First-principles data

RhSi in Pnma, #62, interstitial Cl (Clᵢ), energetically most favorable site, Cl dislodges Si and takes its place, 4 Rh and 3 Si around Cl, host Si moved off regular sites / r2SCAN meta-GGA / shortest Cl-Rh distance: 2.21 Å / shortest Cl-Si distance: 2.26 Å / distance of Cl from the nearest ideal Si site (a vacated one): 0.55 Å